First-principles data

compound  theory  zero-point correction to the energy relative to the free gas (at the transition state for passing through) [eV]
one H2 molecule on free-standing monolayer h-BN with a four-atom hole (one N and its three neighbours) whose 6 rim atoms each carry one H  r2SCAN+rVV10  0.112